Q: What does r2SCAN+rVV10 give for a full inhibitor layer of 1,3-dimethylimidazol-2-ylidene (bound by IMe → C5H7N2* + ½ H2) on clean (110) surface of tungsten (1.48 nm² surface unit cell, packing density 3.4 molecules/nm²) (remark: the full layer is bonded otherwise than a lone molecule)?
A: The maximum pinhole diameter after loss of the most weakly bound molecule is 4.3 Å, the surface coverage θ from the molecules' van der Waals radii is 0.92, the widest opening diameter is 1.5 Å and the average elevation of the molecules' outermost atoms above the surface is 5.3 Å.

Task: estimate the r2SCAN+rVV10 result for a full inhibitor layer of trimethylamine (bound by NMe3 → NMe3*) on amorphous HfO2 with 6.7 OH per nm² (1.19 nm² cell, 1.7 molecules per nm²) (remark: one more molecule would fit; one patch of a glass that a learned potential made; this layer may not form).
Answer: maximum pinhole diameter after loss of the most weakly bound molecule 9.1 Å, surface coverage θ from the molecules' van der Waals radii 0.46, widest opening diameter 5.9 Å and average elevation of the molecules' outermost atoms above the surface 1.9 Å

Q: What does r2SCAN+rVV10 give for a full inhibitor layer of isopropanol (bound by iPrOH → C3H7O* + H*, opening a bond of the surface) on amorphous Si$_{3}$N$_{4}$ surface with 4.3 NH$_{2}$ nm⁻² and 4.3 NH nm⁻² (1.16 nm² surface unit cell, packing density 1.7 molecules/nm²) (remark: one more molecule would fit; one patch of a glass that a learned potential made; sensitive to the site; the slab has a lower form; this layer may not form)?
A: The maximum pinhole diameter after loss of the most weakly bound molecule is 8.3 Å, the surface coverage θ from the molecules' van der Waals radii is 0.41, the widest opening diameter is 6.1 Å and the average elevation of the molecules' outermost atoms above the surface is 3.8 Å.